Computed values

## Mo1 Se4 W1, atomically thin sheet, +1.6% equibiaxial in-plane strain
r2SCAN meta-GGA results
electron affinity: 4.09 eV

## Mg1 N1 Sb1 Si1 (space group P3m1, No. 156), ε_[0001] = +2%, uniaxial
revPBE results
lowest zone-center optical phonon frequency (negative if imaginary): 122.2 cm-1